First-principles data

| Crystal | Space group | Theory | Mean atomic volume [A^3/atom] |
|---|---|---|---|
| BAlN2 | P-4m2 | PET-MAD-S 1.6 (machine-learned potential) | 8 |